Computed values

[DFT-HSE06] CaB2F8 in P-3m1, biaxially strained by +0.8% in the (0001) plane: theoretical smallest direct gap = 10.19 eV
[DFT-HSE06] Ga2Al4N3As3 in Cm: theoretical bandgap energy = 0.00 eV
[MACE-MPA-0 (machine-learned potential)] Ag2HgSiS4 in Pmn21: heat of formation = -0.35 eV atom⁻¹
[DFT-r2SCAN] Ir7Ni2 in P-31m: bulk modulus = 341 GPa